Simulation summary

1. Au12Zn3Sn [P4/mmm, tetragonal]: PBEsol E_f -0.10 eV per atom
2. MgS [P3m1]: HSE06 computed band gap 4.52 eV
3. HfCo2P2 [P-3m1, trigonal]: PBEsol mean atomic volume 13.5 A^3/atom
4. HfPdCuIn [F-43m, cubic]: r2SCAN E_f -0.49 eV per atom